Simulation summary

## manganese(II) antimonate [P-31m], neutral vacant oxygen site (Vac_O), O-rich conditions
r2SCAN+U results
defect formation enthalpy ΔH_f: 3.84 eV

## Sr2GaNbO6 [I4/m], neutral vacant oxygen site (Vac_O), O-rich conditions
DFT-r2SCAN results
defect formation enthalpy ΔH_f: 5.87 eV

## LaNi2Th2N5 [Immm], neutral vacant nitrogen site (Vac_N), N-rich conditions
DFT-r2SCAN results
defect formation enthalpy ΔH_f: 0.34 eV

## KTl2InCl4 [Imm2], neutral vacant chlorine site (Vac_Cl), Cl-rich conditions
r2SCAN+rVV10 results
defect formation enthalpy ΔH_f: 3.70 eV

## double perovskite Sr2CoNbO6 [Fm-3m], neutral vacant oxygen site (Vac_O), O-rich conditions
DFT-r2SCAN results
defect formation enthalpy ΔH_f: 4.77 eV

## Ba2BiMgO6 [Fm-3m], neutral O vacancy, O-rich
DFT-r2SCAN results
defect formation enthalpy ΔH_f: -0.40 eV

## Ac8(AsO3)7(AsO4) [Pm], neutral vacant oxygen site (Vac_O), O-rich conditions
DFT-r2SCAN results
defect formation enthalpy ΔH_f: 1.41 eV

## Mn2FeNbO6 [R3], neutral O vacancy, O-rich
r2SCAN+U results
defect formation enthalpy ΔH_f: 4.18 eV

## Sr3Fe2O5 [Immm], neutral vacant oxygen site (Vac_O), O-rich conditions
r2SCAN+U results
defect formation enthalpy ΔH_f: 5.62 eV

## LiCu2VSe4 [P-42m], neutral vacant selenium site (Va_Se), Se-rich conditions
r2SCAN+rVV10 results
defect formation enthalpy ΔH_f: 3.31 eV

## sulvanite-type copper tantalum selenide, neutral vacant selenium site (Vac_Se), Se-rich conditions
DFT-r2SCAN results
defect formation enthalpy ΔH_f: 4.03 eV

## BaCu2MnO6 [R-3], neutral O vacancy, O-rich
r2SCAN+U results
defect formation enthalpy ΔH_f: 2.11 eV

## NaSrBi2O6 [Pmc21], neutral O vacancy, O-rich
DFT-PBEsol results
defect formation enthalpy ΔH_f: 1.01 eV

## strontium manganese trioxide [Pm-3m], neutral vacant oxygen site (Vac_O), O-rich conditions
DFT-r2SCAN results
defect formation enthalpy ΔH_f: 2.45 eV

## Be4Al5B11O28 [P2], neutral vacant aluminum site (Vac_Al), Al-rich conditions
DFT-r2SCAN results
defect formation enthalpy ΔH_f: 11.91 eV

## KCaBi2O6 [Pmc2_1], neutral vacant oxygen site (Vac_O), O-rich conditions
DFT-PBEsol results
defect formation enthalpy ΔH_f: 0.81 eV